First-principles data

We ran DFT (PBEsol) on Cd$_3$K$_2$Te$_4$ (P-43m) (1 GPa) and found that its volume is 37.3 Å³/atom. When NbTaP$_2$ (P4/mmm) is calculated with DFT (PBE), the volume is 16.3 Å³/atom.